At the WC level, ordered YIn0.5Ga0.5CO [P3m1, No. 156] (2 + 2 superlattice) shows a calculated energy band gap of 1.3 eV. According to PET-OMat-S (machine-learned potential), ZrVPt4Ga2 [P-3m1] (2 + 2 superlattice) has a bulk modulus K of 177 GPa. According to revTPSS, La4MgAgPb2 [P4/mmm, No. 123] (1 + 1 superlattice) has a calculated energy band gap of 0.0 eV. According to MS2, ordered AlGaSe1.5S0.5Te [Pm, No. 6] (2 + 2 superlattice) has a calculated energy band gap of 2.3 eV.